Simulation summary

The reaction Sr-O + H2O → Sr-OH + H-O of one molecule with one Sr-O bond in amorphous SrTiO3 (at one 2.59 Å bond picked as typical, with the attacked Sr bonded to 7 O, and the leaving O to 1 Ti and 3 Sr at angles of 106°, 110° and 118° to the bond, in the product) was studied in r2SCAN+rVV10 (remark: a learned potential made the glass; other bonds change too; the attacked bond doesn't fully break), where its distance from the attacked Sr to the leaving O equals 2.77 Å, its distance from the attacked Sr to the molecule's O equals 2.88 Å, its distance from the molecule's O to the transferred H equals 1.60 Å and its distance from the leaving O to the transferred H equals 1.01 Å.